Simulation summary

| Crystal | System | Theory | Remark | Result |
|---|---|---|---|---|
| the reaction MoCp2* → Mo(cyclo[CCHCHCHCH])(Cp)* + H* on Mo(321) | - | harmonic transition-state theory on rev-vdW-DF2 | this method missed its lab check on barriers | log10 of the rate constant of the forward reaction in s⁻¹ at 200 °C 9.6; log10 of the rate constant of the forward reaction in s⁻¹ at 300 °C 10.3; log10 of the rate constant of the forward reaction in s⁻¹ at 400 °C 10.9; log10 of the backward rate constant in site⁻¹ s⁻¹ at 300 °C and unit coverages 4.4 |
| reaction Ru(EtCp)(dmpd)* → Ru(CH3C(CH)CHC(CH2)CH3)(EtCp)* + H* on Ru(0001) precovered with 0.6 dmpd per nm² | 1.59 nm² cell, dmpd: 2,4-dimethylpentadienyl | harmonic transition-state theory on RPBE//rev-vdW-DF2 | may be too fast, as any rise to the separated fragments isn't counted; the reactant is unbound in this method, so this means little | log10 of the rate constant of the forward reaction in s⁻¹ at 200 °C -6.7; log10 of the rate constant of the forward reaction in s⁻¹ at 300 °C -3.6; log10 of the rate constant of the forward reaction in s⁻¹ at 400 °C -1.4 |
| decomposition of adsorbed CHCHCCO to adsorbed CHCHC and adsorbed CO on the Ir(111) surface | - | harmonic transition-state theory on r²SCAN+rVV10//rev-vdW-DF2 | the same calculation in rev-vdW-DF2 missed its lab check on barriers | log10 of the rate constant of the forward reaction in s⁻¹ at 200 °C 11.3; log10 of the rate constant of the forward reaction in s⁻¹ at 300 °C 11.7; log10 of the rate constant of the forward reaction in s⁻¹ at 400 °C 12.0; log10 of the backward rate constant in site⁻¹ s⁻¹ at 300 °C and unit coverages 1.3 |
| elementary step *H$_2$O + *O → 2 *OH over Pt(111) | - | harmonic transition-state theory on optB88-vdW//rev-vdW-DF2 | the same calculation in rev-vdW-DF2 missed its lab check on barriers | log10(k$_f$/s⁻¹) at 200 °C, per site at unit coverages 5.0; log10(k$_f$/s⁻¹) at 300 °C, per site at unit coverages 6.2; log10(k$_f$/s⁻¹) at 400 °C, per site at unit coverages 7.1 |
| the reaction CH2NH* → CH2* + NH* on Al-terminated Al3Ta(110) | - | harmonic transition-state theory on r²SCAN+rVV10//rev-vdW-DF2 | the same calculation in rev-vdW-DF2 missed its lab check on barriers | log10 of the rate constant of the forward reaction in s⁻¹ at 200 °C 4.4; log10 of the rate constant of the forward reaction in s⁻¹ at 300 °C 6.0; log10 of the rate constant of the forward reaction in s⁻¹ at 400 °C 7.2; log10 of the backward rate constant in site⁻¹ s⁻¹ at 300 °C and unit coverages -3.3; log₁₀ of the surface reaction probability per collision from the gas phase at 300 °C 0.0 |
| Rh(CH$_3$C(O)CC(CH$_3$)O)(CO)$_2$* → Rh(CO)$_2$* + CH$_3$C(O)CC(CH$_3$)O* on the Al/Rh-terminated RhAl(110) surface | - | harmonic transition-state theory on RPBE//rev-vdW-DF2 | - | log10 of the rate constant of the forward reaction in s⁻¹ at 200 °C 11.6; log10 of the rate constant of the forward reaction in s⁻¹ at 300 °C 11.7; log10 of the rate constant of the forward reaction in s⁻¹ at 400 °C 11.8; log10 of the backward rate constant in site⁻¹ s⁻¹ at 300 °C and unit coverages 6.8 |
| decomposition of adsorbed C$_2$H$_2$ to adsorbed CHC and adsorbed H on the silicon-terminated (10-11) face of hexagonal MoSi$_2$ | - | harmonic transition-state theory on r²SCAN+rVV10//rev-vdW-DF2 | the same calculation in rev-vdW-DF2 missed its lab check on barriers | log10 of the rate constant of the forward reaction in s⁻¹ at 200 °C -0.9; log10 of the rate constant of the forward reaction in s⁻¹ at 300 °C 1.6; log10 of the rate constant of the forward reaction in s⁻¹ at 400 °C 3.4; log10 of the backward rate constant in site⁻¹ s⁻¹ at 300 °C and unit coverages 1.2; log₁₀ of the surface reaction probability per collision from the gas phase at 300 °C 0.0 |
| bond scission of adsorbed CH$_3$C(NH)NH$_2$ that gives CH$_3$C(N)NH$_2$* and H* on cobalt (0001) | - | harmonic transition-state theory on rev-vdW-DF2 | this method missed its lab check on barriers | log10 of the rate constant of the forward reaction in s⁻¹ at 200 °C 6.6; log10 of the rate constant of the forward reaction in s⁻¹ at 300 °C 7.8; log10 of the rate constant of the forward reaction in s⁻¹ at 400 °C 8.6; log10 of the backward rate constant in site⁻¹ s⁻¹ at 300 °C and unit coverages 0.0; log₁₀ of the surface reaction probability per collision from the gas phase at 300 °C 0.0 |
| the reaction BI2* → BI* + I* on Cu(111) | - | harmonic transition-state theory on RPBE//rev-vdW-DF2 | no saddle, as the path falls straight to the products | log10 of the rate constant of the forward reaction in s⁻¹ at 200 °C 12.2; log10 of the rate constant of the forward reaction in s⁻¹ at 300 °C 12.2; log10 of the rate constant of the forward reaction in s⁻¹ at 400 °C 12.2; log10 of the backward rate constant in site⁻¹ s⁻¹ at 300 °C and unit coverages 5.9 |
| the reaction CH3N(CH3)CH2CH2NCH3* → CH3N(CH3)CH2CH2NCH2* + H* on Si-terminated CoSi2(111) | - | harmonic transition-state theory on RPBE//rev-vdW-DF2 | - | log10 of the rate constant of the forward reaction in s⁻¹ at 200 °C 1.5; log10 of the rate constant of the forward reaction in s⁻¹ at 300 °C 3.6; log10 of the rate constant of the forward reaction in s⁻¹ at 400 °C 5.1; log10 of the backward rate constant in site⁻¹ s⁻¹ at 300 °C and unit coverages 6.7 |
| the reaction Ti(NH2)Br* → TiBr* + NH2* on N/Ti-terminated TiN(100) | - | harmonic transition-state theory on r²SCAN+rVV10//rev-vdW-DF2 | the same calculation in rev-vdW-DF2 missed its lab check on barriers | log10 of the rate constant of the forward reaction in s⁻¹ at 200 °C -8.5; log10 of the rate constant of the forward reaction in s⁻¹ at 300 °C -4.7; log10 of the rate constant of the forward reaction in s⁻¹ at 400 °C -2.0; log10 of the backward rate constant in site⁻¹ s⁻¹ at 300 °C and unit coverages 10.3 |
| bond scission of adsorbed CH$_3$C(C)CH$_2$ that gives CH$_3$C(C)CH* and H* on tungsten (110) | - | harmonic transition-state theory on optB88-vdW//rev-vdW-DF2 | the same calculation in rev-vdW-DF2 missed its lab check on barriers | log10 of the rate constant of the forward reaction in s⁻¹ at 200 °C 10.1; log10 of the rate constant of the forward reaction in s⁻¹ at 300 °C 10.7; log10 of the rate constant of the forward reaction in s⁻¹ at 400 °C 11.1; log10 of the backward rate constant in site⁻¹ s⁻¹ at 300 °C and unit coverages 4.9 |
| bond scission in CH$_3$NCH* to give CH$_3$N* and CH* on ZrSi$_2$(021) with Si termination (axis convention c < a < b) | - | harmonic transition-state theory on rev-vdW-DF2 | this method missed its lab check on barriers | log10 of the rate constant of the forward reaction in s⁻¹ at 200 °C 3.8; log10 of the rate constant of the forward reaction in s⁻¹ at 300 °C 5.3; log10 of the rate constant of the forward reaction in s⁻¹ at 400 °C 6.4; log10 of the backward rate constant in site⁻¹ s⁻¹ at 300 °C and unit coverages -4.1 |
| reaction Ni(iPr-amd)2* → Ni(CH3CH(CH3)NC(CH2)NCH(CH3)CH3)(iPr-amd)* + H* on Ni/Si-terminated NiSi(111) | iPr-amd: N,N'-diisopropylacetamidinate | harmonic transition-state theory on optB88-vdW//rev-vdW-DF2 | the same calculation in rev-vdW-DF2 missed its lab check on barriers | log10 of the rate constant of the forward reaction in s⁻¹ at 200 °C 0.6; log10 of the rate constant of the forward reaction in s⁻¹ at 300 °C 2.6; log10 of the rate constant of the forward reaction in s⁻¹ at 400 °C 4.0; log10 of the backward rate constant in site⁻¹ s⁻¹ at 300 °C and unit coverages -6.0; log₁₀ of the surface reaction probability per collision from the gas phase at 300 °C 0.0 |
| the reaction Si2H6* → SiH3SiH2* + H* on Si-terminated C54-TiSi2(111) precovered with 4.4 CH3CH(CH3)O per nm² | 1.36 nm² cell | harmonic transition-state theory on optB88-vdW//rev-vdW-DF2 | the same calculation in rev-vdW-DF2 missed its lab check on clean surfaces' barriers; the surface itself rearranges; the layer rearranges into a lower form than its reference; an adsorbed state may be short-lived; the layer has a lower arrangement that the search missed; counts from the reactant's rearranged layer; the top may be too high, as its layer is in a higher form than the reactant's; the search may have missed a lower arrangement of the layer; the barrier may be far too high, as the top wasn't joined to the reactant; no saddle, as the path falls straight to the products; further bonds break past the saddle | log10 of the rate constant of the forward reaction in s⁻¹ at 200 °C -4.0; log10 of the rate constant of the forward reaction in s⁻¹ at 300 °C -1.8; log10 of the rate constant of the forward reaction in s⁻¹ at 400 °C -0.2 |
| the reaction SiCl2N(CH3)2* → SiClN(CH3)2* + Cl* on Si-terminated TaSi2(10-12) | - | harmonic transition-state theory on optB88-vdW//rev-vdW-DF2 | the same calculation in rev-vdW-DF2 missed its lab check on barriers; the barrier may be far too high, as the path may not begin at the reactant's lowest pose | log10 of the rate constant of the forward reaction in s⁻¹ at 200 °C 5.5; log10 of the rate constant of the forward reaction in s⁻¹ at 300 °C 6.9; log10 of the rate constant of the forward reaction in s⁻¹ at 400 °C 7.8; log10 of the backward rate constant in site⁻¹ s⁻¹ at 300 °C and unit coverages 6.0 |